Simulation summary

Calculations on I-site Br in AgCu₂I₄ (silver copper iodide) in No. 82 (1 in 20) with LDA (remark: doubtful: it includes the strain energy of another functional's geometry) yield a substitutional energy of -0.12 eV. With r2SCAN, we obtain for O-site As (site 1 of 3) in Mg₃V₂O₈ (magnesium vanadium oxide) in No. 64 (1 in 16) a net spin magnetisation per cell of 1 μB and a maximum local spin moment of 0.371 μB. With r2SCAN, we obtain for Cd-site Au (site 5 of 5) in Cd5 Se5 Te1 Zn1 in No. 25 (1 in 10) (remark: doubtful) a net spin magnetisation per cell of 0.407 μB and a maximum local spin moment of 0.108 μB. With r2SCAN+D4, we obtain for a neutral missing Li atom (site 2 of 2) in Li₂TlAlSe₄ (lithium thallium aluminum selenide) in No. 82 (32-atom cell, from the pure elements) an energy of formation of 3.60 eV. With PBEsol, we obtain for the (100) surface of ScMn2Al5 in I4/mmm (5.9 Å film) an electron work function of 4.32 eV. Calculations on intermetallic CaRhPtGa₂ in No. 129 with PBEsol yield a C44 of 27.38 GPa, a ν_H of 0.386, a longitudinal sound velocity v_l (polycrystalline) of 4.245 km/s, a transverse sound velocity v_t of the polycrystalline aggregate of 1.828 km/s and a θ_D from the mean sound velocity of 233.3 K. Calculations on Ta-site Zr in TaNb₂Ge₆ (tantalum niobium germanide) in No. 21 (1 in 4) with HSE06 yield an electronic DOS in a window of about ±0.4 eV centered on the Fermi energy of 0.274 states/eV per atom. Calculations on a neutral Mn vacancy in half-Heusler NiMnSb in F-43m (24-atom cell, from the pure elements) with PBEsol yield an energy of formation of 0.68 eV.